Simulation summary

[DFT-HSE06] W2Mo4C5Si in No. 156: D(E) averaged from about 0.4 eV below to about 0.4 eV above EF = 0.247 states/eV per atom
[DFT-PBEsol] TaMoN2 in No. 174: D(E) averaged from about 0.4 eV below to about 0.4 eV above EF = 0.467 states/eV per atom, shear modulus (VRH average) = 126.1 GPa, modulus of elasticity (Hill average) = 334.8 GPa, C11 = 458.3 GPa, C12 = 277.1 GPa, C13 = 197.5 GPa
[DFT-PBEsol] TaAu4 in No. 12: D(E) averaged from about 0.4 eV below to about 0.4 eV above EF = 0.649 states/eV per atom, shear modulus (VRH average) = 28.87 GPa, modulus of elasticity (Hill average) = 82.59 GPa, maximum phonon frequency at Γ (simulation cell) = 156.4 1/cm, Poisson's ratio from the Hill-averaged bulk and shear moduli = 0.430, vL (polycrystal) = 3.527 km/s
[HISS] Pd8B3C in P422: D(E) averaged from about 0.4 eV below to about 0.4 eV above EF = 0.276 states/eV per atom
[PBEsol+SOC] MoW2Ru9 in P-3m1: D(E) averaged from about 0.4 eV below to about 0.4 eV above EF = 0.914 states/eV per atom
[r2SCAN+rVV10] Ti2W3S4Se6 in P3m1: D(E) averaged from about 0.4 eV below to about 0.4 eV above EF = 0.381 states/eV per atom, shear modulus (VRH average) = 31.44 GPa, modulus of elasticity (Hill average) = 76.27 GPa, C11 = 155.1 GPa, C12 = 18.43 GPa, C13 = 18.73 GPa
[DFT-PBEsol] Ta8NiSi3 in No. 89: D(E) averaged from about 0.4 eV below to about 0.4 eV above EF = 0.638 states/eV per atom, shear modulus (VRH average) = 132.5 GPa, modulus of elasticity (Hill average) = 333.1 GPa, C11 = 381.7 GPa, C12 = 162.8 GPa, C13 = 143.6 GPa
[r2SCAN-L] Sr4NiPtCu2P4 in No. 44, +2% biaxial strain parallel to (001) (remark: doubtful): D(E) averaged from about 0.4 eV below to about 0.4 eV above EF = 0.325 states/eV per atom
[vdW-DF-C09] Mg3Sc6Hf2Ti in No. 65: D(E) averaged from about 0.4 eV below to about 0.4 eV above EF = 1.091 states/eV per atom
[r2SCAN+rVV10] Al3N2As in No. 186, with the lattice vectors of Ga3N2As: D(E) averaged from about 0.4 eV below to about 0.4 eV above EF = 0.085 states/eV per atom
[BLYP] La6Sb2Se3S in C2: D(E) averaged from about 0.4 eV below to about 0.4 eV above EF = 0.573 states/eV per atom
[DFT-PBEsol] BaSrBeAs2 in No. 8: D(E) averaged from about 0.4 eV below to about 0.4 eV above EF = 0.137 states/eV per atom, maximum phonon frequency at Γ (simulation cell) = 517.2 1/cm, ΔE_mix vs. Cmc21 Sr2BeAs2 and Cmc21 Ba2BeAs2 = 9.028 meV per atom